Simulation summary

At the SevenNet-l3i5+D3(BJ) (machine-learned potential) level, KAlTe2 (space group Immm) shows a structural energy difference relative to the C2/c form of 43.58 meV per atom.
At the GGA-PBEsol level, ZnGeO3 (space group R-3c) shows a directionally averaged hole effective mass (harmonic mean) of 2.332 m_e.
According to r2SCAN+rVV10, V2OH2F2 (space group C2/c) (+1.2% shear strain between [010] and [001]) has a magnetic moment of 0.57 μ_B/atom.
According to PBEsol+DMFT, Co2Pt2Cu3 (space group R3m) has a theoretical E_g of 0.00 eV.